Formula & System & Functional & Remark & Result \\
\hline
one Ar atom on free-standing graphene with a divacancy whose 4 rim atoms are replaced by N & - & transition-state theory on HSE06-D3(BJ) on r2SCAN+rVV10 geometries & not checked against measurements; rough, by a factor of ten or more; no tunnelling & log10 of the rate of crossing the barrier through the sheet in s⁻¹ (per opening, from the gas at 1 bar, 25 °C) -111.5; log10 of the rate of crossing the barrier through the sheet in s⁻¹ (per opening, from the gas at 1 bar, 400 °C) -46.2 \\
single CH4 molecule on freestanding graphene with a pore formed by removing two fused rings (ten carbons) and capping each of the 8 edge atoms with one H & - & transition-state theory on r2SCAN+rVV10 & not checked against measurements; rough, by a factor of ten or more; no tunnelling & log10 of the rate of crossing the barrier through the sheet in s⁻¹ (per opening, from the gas at 1 bar, 25 °C) -1.9; log10 of the prefactor for crossing the barrier through the sheet in s⁻¹ (per opening, from the gas at 1 bar, 25 °C) 5.4; log10 of the rate of crossing the barrier through the sheet in s⁻¹ (per opening, from the gas at 1 bar, 400 °C) 3.0; log10 of the prefactor for crossing the barrier through the sheet in s⁻¹ (per opening, from the gas at 1 bar, 400 °C) 6.2 \\
one Ne atom on free-standing pristine monolayer h-BN & - & transition-state theory on RPBE-D3(0) on r2SCAN+rVV10 geometries & not checked against measurements; bonds of the sheet break open; rough, by a factor of ten or more; no tunnelling & log10 of the rate of crossing the barrier through the sheet in s⁻¹ (per opening, from the gas at 1 bar, 25 °C) -189.6; log10 of the rate of crossing the barrier through the sheet in s⁻¹ (per opening, from the gas at 1 bar, 400 °C) -80.7 \\
single He atom on a freestanding 1H-WS2 monolayer with one S vacancy in the top surface & - & transition-state theory on rev-vdW-DF2 on r2SCAN+rVV10 geometries & not checked against measurements; rough, by a factor of ten or more; no tunnelling & log10 of the rate of crossing the barrier through the sheet in s⁻¹ (per opening, from the gas at 1 bar, 25 °C) -89.9; log10 of the rate of crossing the barrier through the sheet in s⁻¹ (per opening, from the gas at 1 bar, 400 °C) -36.2 \\
one S atom on suspended graphene with a hexagonal hexavacancy whose 6 edge carbons are substituted with O & - & transition-state theory on r2SCAN+rVV10 & not checked against measurements; assumes that the spin changes freely; rough, by a factor of ten or more; no tunnelling & log10 of the rate of crossing the barrier through the sheet in s⁻¹ (from where it lands, 25 °C) -17.1; log10 of the prefactor for crossing the barrier through the sheet in s⁻¹ (from where it lands, 25 °C) 13.5; log10 of the rate of crossing the barrier through the sheet in s⁻¹ (from where it lands, 400 °C) -0.2; log10 of the prefactor for crossing the barrier through the sheet in s⁻¹ (from where it lands, 400 °C) 13.4 \\
single P atom on a pristine freestanding h-BN monolayer & - & transition-state theory on RPBE-D3(0) on r2SCAN+rVV10 geometries & not checked against measurements; bonds of the sheet break open; the guest pulls one of the sheet's atoms from its place; the atom probably desorbs more easily than it passes; assumes that the spin changes freely; rough, by a factor of ten or more; no tunnelling & log10 of the rate of crossing the barrier through the sheet in s⁻¹ (from where it lands, 25 °C) -87.5; log10 of the rate of crossing the barrier through the sheet in s⁻¹ (from where it lands, 400 °C) -33.1 \\
one He atom on free-standing graphene with a 21.8° tilt boundary of pentagons and heptagons & - & transition-state theory on rev-vdW-DF2 on r2SCAN+rVV10 geometries & not checked against measurements; rough, by a factor of ten or more; no tunnelling & log10 of the rate of crossing the barrier through the sheet in s⁻¹ (per opening, from the gas at 1 bar, 25 °C) -88.0; log10 of the rate of crossing the barrier through the sheet in s⁻¹ (per opening, from the gas at 1 bar, 400 °C) -35.4 \\
one He atom on free-standing monolayer h-BN with a four-atom hole (one N and its three neighbours) whose 6 rim atoms each carry one H & - & transition-state theory on RPBE-D3(0) on r2SCAN+rVV10 geometries & not checked against measurements; rough, by a factor of ten or more; no tunnelling & log10 of the rate of crossing the barrier through the sheet in s⁻¹ (per opening, from the gas at 1 bar, 25 °C) 2.7; log10 of the rate of crossing the barrier through the sheet in s⁻¹ (per opening, from the gas at 1 bar, 400 °C) 5.2 \\
one Ne atom on free-standing graphene with a six-atom hole (one ring) & - & transition-state theory on rev-vdW-DF2 on r2SCAN+rVV10 geometries & not checked against measurements; rough, by a factor of ten or more; no tunnelling & log10 of the rate of crossing the barrier through the sheet in s⁻¹ (per opening, from the gas at 1 bar, 25 °C) 4.1; log10 of the rate of crossing the barrier through the sheet in s⁻¹ (per opening, from the gas at 1 bar, 400 °C) 5.8 \\
one Cl atom on free-standing monolayer h-BN with a divacancy & - & transition-state theory on r2SCAN+rVV10 & not checked against measurements; bonds of the sheet break open; only between two bound sites, not for getting free; leaving the opening costs more; rough, by a factor of ten or more; no tunnelling & log10 of the rate of crossing the barrier through the sheet in s⁻¹ (from where it lands, 25 °C) -1.2; log10 of the prefactor for crossing the barrier through the sheet in s⁻¹ (from where it lands, 25 °C) 12.4; log10 of the rate of crossing the barrier through the sheet in s⁻¹ (from where it lands, 400 °C) 6.4; log10 of the prefactor for crossing the barrier through the sheet in s⁻¹ (from where it lands, 400 °C) 12.4 \\
single H atom on a pristine freestanding h-BN monolayer & - & transition-state theory on r2SCAN+rVV10 & not checked against measurements; bonds of the sheet break open; the atom probably desorbs more easily than it passes; rough, by a factor of ten or more; no tunnelling & log10 of the rate of crossing the barrier through the sheet in s⁻¹ (from where it lands, 25 °C) -42.1; log10 of the prefactor for crossing the barrier through the sheet in s⁻¹ (from where it lands, 25 °C) 8.2; log10 of the rate of crossing the barrier through the sheet in s⁻¹ (from where it lands, 400 °C) -12.4; log10 of the prefactor for crossing the barrier through the sheet in s⁻¹ (from where it lands, 400 °C) 9.9 \\
one He atom on free-standing monolayer 1H-MoS2 with two S vacancies, one in each face and as close as they can be & - & transition-state theory on r2SCAN+rVV10 & not checked against measurements; bonds of the sheet break open; rough, by a factor of ten or more; no tunnelling & log10 of the rate of crossing the barrier through the sheet in s⁻¹ (per opening, from the gas at 1 bar, 25 °C) -62.3; log10 of the prefactor for crossing the barrier through the sheet in s⁻¹ (per opening, from the gas at 1 bar, 25 °C) 5.6; log10 of the rate of crossing the barrier through the sheet in s⁻¹ (per opening, from the gas at 1 bar, 400 °C) -23.9; log10 of the prefactor for crossing the barrier through the sheet in s⁻¹ (per opening, from the gas at 1 bar, 400 °C) 6.2 \\
single NO molecule on a free-standing h-BN monolayer with a pore formed by removing one six-membered ring and passivating each of the 6 edge atoms with one H & - & transition-state theory on RPBE-D3(0) on r2SCAN+rVV10 geometries & not checked against measurements; the molecule can also react with the sheet; rough, by a factor of ten or more; no tunnelling & log10 of the rate of crossing the barrier through the sheet in s⁻¹ (per opening, from the gas at 1 bar, 25 °C) -11.4; log10 of the rate of crossing the barrier through the sheet in s⁻¹ (per opening, from the gas at 1 bar, 400 °C) -2.0 \\
one B atom on pristine 2D SiO2 (freestanding hexagonal bilayer) & - & transition-state theory on RPBE-D3(0) on r2SCAN+rVV10 geometries & not checked against measurements; rough, by a factor of ten or more; no tunnelling & log10 of the rate of crossing the barrier through the sheet in s⁻¹ (from where it lands, 25 °C) 8.8; log10 of the rate of crossing the barrier through the sheet in s⁻¹ (from where it lands, 400 °C) 10.8 \\
one Kr atom on free-standing monolayer h-BN with a six-atom hole (one ring) whose 6 rim atoms each carry one H & - & transition-state theory on HSE06-D3(BJ) on r2SCAN+rVV10 geometries & not checked against measurements; rough, by a factor of ten or more; no tunnelling & log10 of the rate of crossing the barrier through the sheet in s⁻¹ (per opening, from the gas at 1 bar, 25 °C) -32.3; log10 of the rate of crossing the barrier through the sheet in s⁻¹ (per opening, from the gas at 1 bar, 400 °C) -11.0 \\
one Ar atom on free-standing monolayer h-BN with a ten-atom hole (two fused rings) whose 8 rim atoms each carry one H & the relaxed defect's two sides differ, and one is called the upper & transition-state theory on r2SCAN+rVV10 & not checked against measurements; rough, by a factor of ten or more; no tunnelling & log10 of the rate of crossing the barrier through the sheet in s⁻¹ (per opening, from the gas at 1 bar, 25 °C) 2.2; log10 of the prefactor for crossing the barrier through the sheet in s⁻¹ (per opening, from the gas at 1 bar, 25 °C) 6.2; log10 of the rate of crossing the barrier through the sheet in s⁻¹ (per opening, from the gas at 1 bar, 400 °C) 4.6; log10 of the prefactor for crossing the barrier through the sheet in s⁻¹ (per opening, from the gas at 1 bar, 400 °C) 6.4 \\
free-standing h-BN monolayer with one N vacancy and one Se atom on its surface & the relaxed defect's two sides differ, and one is called the upper & transition-state theory on r2SCAN+rVV10 & not checked against measurements; only between two bound sites, not for getting free; leaving the opening costs more; rough, by a factor of ten or more; no tunnelling & log10 of the rate of crossing the barrier through the sheet in s⁻¹ (from where it lands from above, 25 °C) -44.4; log10 of the prefactor for crossing the barrier through the sheet in s⁻¹ (from where it lands from above, 25 °C) 12.1; log10 of the rate of crossing the barrier through the sheet in s⁻¹ (from where it lands from above, 400 °C) -12.8; log10 of the prefactor for crossing the barrier through the sheet in s⁻¹ (from where it lands from above, 400 °C) 12.2 \\
one Ne atom on free-standing pristine monolayer 1T-PtSe2 & - & transition-state theory on rev-vdW-DF2 on r2SCAN+rVV10 geometries & not checked against measurements; bonds of the sheet break open; may not be converged; rough, by a factor of ten or more; no tunnelling & log10 of the rate of crossing the barrier through the sheet in s⁻¹ (per opening, from the gas at 1 bar, 25 °C) -85.0; log10 of the rate of crossing the barrier through the sheet in s⁻¹ (per opening, from the gas at 1 bar, 400 °C) -34.1 \\
one F atom on free-standing graphene with a single C vacancy & - & transition-state theory on rev-vdW-DF2 on r2SCAN+rVV10 geometries & not checked against measurements; only between two bound sites, not for getting free; rough, by a factor of ten or more; no tunnelling & log10 of the rate of crossing the barrier through the sheet in s⁻¹ (from where it lands, 25 °C) -38.6; log10 of the rate of crossing the barrier through the sheet in s⁻¹ (from where it lands, 400 °C) -10.0 \\
one Cl atom on pristine 2D SiO2 (freestanding hexagonal bilayer) & - & transition-state theory on HSE06-D3(BJ) on r2SCAN+rVV10 geometries & not checked against measurements; the atom probably desorbs more easily than it passes; rough, by a factor of ten or more; no tunnelling & log10 of the rate of crossing the barrier through the sheet in s⁻¹ (from where it lands, 25 °C) -2.0; log10 of the rate of crossing the barrier through the sheet in s⁻¹ (from where it lands, 400 °C) 5.3 \\
single H2O molecule on a pristine freestanding hexagonal SiO2 bilayer & - & transition-state theory on r2SCAN+rVV10 & not checked against measurements; rough, by a factor of ten or more; no tunnelling & log10 of the rate of crossing the barrier through the sheet in s⁻¹ (per opening, from the gas at 1 bar, 25 °C) 2.1; log10 of the prefactor for crossing the barrier through the sheet in s⁻¹ (per opening, from the gas at 1 bar, 25 °C) 3.3; log10 of the rate of crossing the barrier through the sheet in s⁻¹ (per opening, from the gas at 1 bar, 400 °C) 3.6; log10 of the prefactor for crossing the barrier through the sheet in s⁻¹ (per opening, from the gas at 1 bar, 400 °C) 4.2 \\
atomic neon (one atom) on free-standing pristine ML 1H-TaS2 & - & transition-state theory on RPBE-D3(0) on rev-vdW-DF2 geometries & not checked against measurements; rough, by a factor of ten or more; no tunnelling & log10 of the rate of crossing the barrier through the sheet in s⁻¹ (per opening, from the gas at 1 bar, 25 °C) -95.0; log10 of the rate of crossing the barrier through the sheet in s⁻¹ (per opening, from the gas at 1 bar, 400 °C) -38.8 \\
one Xe atom on free-standing monolayer h-BN with a six-atom hole (one ring) whose 6 rim atoms each carry one H & - & transition-state theory on r2SCAN+rVV10 & not checked against measurements; rough, by a factor of ten or more; no tunnelling & log10 of the rate of crossing the barrier through the sheet in s⁻¹ (per opening, from the gas at 1 bar, 25 °C) -43.1; log10 of the prefactor for crossing the barrier through the sheet in s⁻¹ (per opening, from the gas at 1 bar, 25 °C) 5.5; log10 of the rate of crossing the barrier through the sheet in s⁻¹ (per opening, from the gas at 1 bar, 400 °C) -15.8; log10 of the prefactor for crossing the barrier through the sheet in s⁻¹ (per opening, from the gas at 1 bar, 400 °C) 5.6 \\
single Ne atom on a freestanding 1H-WS2 monolayer with one S vacancy in the top surface & - & transition-state theory on r2SCAN+rVV10 & not checked against measurements; rough, by a factor of ten or more; no tunnelling & log10 of the rate of crossing the barrier through the sheet in s⁻¹ (per opening, from the gas at 1 bar, 25 °C) -149.5; log10 of the prefactor for crossing the barrier through the sheet in s⁻¹ (per opening, from the gas at 1 bar, 25 °C) 5.3; log10 of the rate of crossing the barrier through the sheet in s⁻¹ (per opening, from the gas at 1 bar, 400 °C) -62.9; log10 of the prefactor for crossing the barrier through the sheet in s⁻¹ (per opening, from the gas at 1 bar, 400 °C) 5.6 \\
atomic argon (one atom) on free-standing pristine ML 1H-MoS2 & - & transition-state theory on HSE06-D3(BJ) on r2SCAN+rVV10 geometries & not checked against measurements; rough, by a factor of ten or more; no tunnelling & log10 of the rate of crossing the barrier through the sheet in s⁻¹ (per opening, from the gas at 1 bar, 25 °C) -221.6; log10 of the rate of crossing the barrier through the sheet in s⁻¹ (per opening, from the gas at 1 bar, 400 °C) -95.1 \\
free-standing h-BN monolayer with one N vacancy and one Si atom on its surface & the relaxed defect's two sides differ, and one is called the upper & transition-state theory on RPBE-D3(0) on r2SCAN+rVV10 geometries & not checked against measurements; only between two bound sites, not for getting free; leaving the opening costs more; rough, by a factor of ten or more; no tunnelling & log10 of the rate of crossing the barrier through the sheet in s⁻¹ (from where it lands from above, 25 °C) -38.0; log10 of the rate of crossing the barrier through the sheet in s⁻¹ (from where it lands from above, 400 °C) -9.7 \\
one Ar atom on free-standing monolayer 1H-WS2 with two S vacancies, one in each face and as close as they can be & - & transition-state theory on rev-vdW-DF2 on r2SCAN+rVV10 geometries & not checked against measurements; bonds of the sheet break open; new bonds form within the sheet; an electronic state is unsure; rough, by a factor of ten or more; no tunnelling & log10 of the rate of crossing the barrier through the sheet in s⁻¹ (per opening, from the gas at 1 bar, 25 °C) -124.3; log10 of the rate of crossing the barrier through the sheet in s⁻¹ (per opening, from the gas at 1 bar, 400 °C) -51.8 \\
one F atom on free-standing monolayer 1H-MoS2 with O in place of one S of the upper face & - & transition-state theory on RPBE-D3(0) on r2SCAN+rVV10 geometries & not checked against measurements; the atom probably desorbs more easily than it passes; rough, by a factor of ten or more; no tunnelling & log10 of the rate of crossing the barrier through the sheet in s⁻¹ (from where it lands from above, 25 °C) -46.4; log10 of the rate of crossing the barrier through the sheet in s⁻¹ (from where it lands from above, 400 °C) -13.9 \\
one Kr atom on free-standing graphene with a ten-atom hole (two fused rings) whose 8 rim atoms each carry one H & - & transition-state theory on RPBE-D3(0) on r2SCAN+rVV10 geometries & not checked against measurements; rough, by a factor of ten or more; no tunnelling & log10 of the rate of crossing the barrier through the sheet in s⁻¹ (per opening, from the gas at 1 bar, 25 °C) 4.1; log10 of the rate of crossing the barrier through the sheet in s⁻¹ (per opening, from the gas at 1 bar, 400 °C) 5.3 \\
one nitrogen atom on suspended defect-free graphene & - & transition-state theory on RPBE-D3(0) on r2SCAN+rVV10 geometries & not checked against measurements; bonds of the sheet break open; the atom probably desorbs more easily than it passes; rough, by a factor of ten or more; no tunnelling & log10 of the rate of crossing the barrier through the sheet in s⁻¹ (from where it lands, 25 °C) -58.5; log10 of the rate of crossing the barrier through the sheet in s⁻¹ (from where it lands, 400 °C) -18.5 \\
one Cl atom on suspended graphene with a hexagonal hexavacancy whose 6 edge carbons are substituted with N & - & transition-state theory on r2SCAN+rVV10 & not checked against measurements; rough, by a factor of ten or more; no tunnelling & log10 of the rate of crossing the barrier through the sheet in s⁻¹ (from where it lands, 25 °C) 1.6; log10 of the prefactor for crossing the barrier through the sheet in s⁻¹ (from where it lands, 25 °C) 11.9; log10 of the rate of crossing the barrier through the sheet in s⁻¹ (from where it lands, 400 °C) 7.4; log10 of the prefactor for crossing the barrier through the sheet in s⁻¹ (from where it lands, 400 °C) 11.9 \\
single Se atom interacting with a free-standing graphene sheet with one C vacancy & - & transition-state theory on r2SCAN+rVV10 & not checked against measurements; only between two bound sites, not for getting free; rough, by a factor of ten or more; no tunnelling & log10 of the rate of crossing the barrier through the sheet in s⁻¹ (from where it lands, 25 °C) -54.8; log10 of the prefactor for crossing the barrier through the sheet in s⁻¹ (from where it lands, 25 °C) 12.5; log10 of the rate of crossing the barrier through the sheet in s⁻¹ (from where it lands, 400 °C) -17.3; log10 of the prefactor for crossing the barrier through the sheet in s⁻¹ (from where it lands, 400 °C) 12.5 \\